{"formula": "Pb2CdSTe2", "sg": "P-3m1", "case": "(11-20) surface, 10.8 Å film", "xc": "DFT (r2SCAN)", "electron affinity χ [eV]": 3.70}
{"formula": "MgCdSe2 (11-20)", "sg": "R-3m", "case": "3.9 Å film", "xc": "DFT (r2SCAN)", "electron affinity χ [eV]": 3.92}